Calculated properties

Q: What does r2SCAN give for MnCo₂ in P3̄m1?
A: The net spin moment is 2.41 μB/atom.

Task: estimate the PBE result for GdPd₂In in Fm3̄m.
Answer: net spin moment 0.00 μB/atom

Q: What does r2SCAN+rVV10 give for Cs₄CrOsP₄ in C2/m?
A: The net spin moment is 0.00 μB/atom.

Task: estimate the r2SCAN+U result for CrMoO₄ in Cmmm.
Answer: net spin moment 0.67 μB/atom

Q: What does r2SCAN give for Li₇Zn₆Pb₃ in P4̄3m?
A: The net spin moment is 0.00 μB/atom.

Task: estimate the vdW-DF-cx result for SmAgS₂ in P3̄m1 (remark: 4f moments left out).
Answer: net spin moment 0.00 μB/atom

Q: What does r2SCAN give for PaB4 in P4/mbm?
A: The net spin moment is 0.00 μB/atom.

Q: What does r2SCAN give for PaO₂Cl in P2₁/c?
A: The net spin moment is 0.00 μB/atom.

Task: estimate the r2SCAN result for MnCoRhSi in F4̄3m.
Answer: net spin moment 1.25 μB/atom

Task: estimate the r2SCAN+U result for TlMoF₆ in Immm (remark: the magnetic order is undecided).
Answer: net spin moment 0.12 μB/atom

Q: What does r2SCAN+rVV10 give for LiCr(CN₂)₂ in C2/c?
A: The net spin moment is 0.00 μB/atom.

Task: estimate the r2SCAN result for Ba2NiTaO6 in R3m (remark: the magnetic order is undecided).
Answer: net spin moment 0.10 μB/atom